Computed values

r²SCAN predicts that TaMoGaC [P-3m1] has an elastic constant (C11) of 322 GPa, an elastic constant (C12) of 118 GPa, an elastic constant (C13) of 171 GPa, an elastic constant (C33) of 310 GPa, an elastic constant (C44) of 152 GPa and an elastic constant (C14) of -6.4 GPa.
r²SCAN predicts that V6SiC3 [P21/m] has a width of hyperbolic range of 0.00 eV and a mean interband ε2 from 800 to 2500 nm of 43.
r²SCAN predicts that La4Ni2Hg3 [P2/m] has an interband ε2 (0.5 eV) of 80, an interband ε2 (0.75 eV) of 55, an interband ε2 (1 eV) of 41, an interband ε2 (1.25 eV) of 28, an interband ε2 (1.5 eV) of 20 and an interband ε2 (2 eV) of 17.
r²SCAN gives SrYPdSe3 [Cmcm] a states at the Fermi level of 0.64 per eV per atom.